First-principles data

Pt3TeSe5 (#156) | r2SCAN+rVV10 | density of states within about 0.2 eV of the Fermi level 0.252 states/eV per atom
n = 3 Ruddlesden–Popper Sr4Ti3O10 | DFT-PBE | volume 13 Å³/atom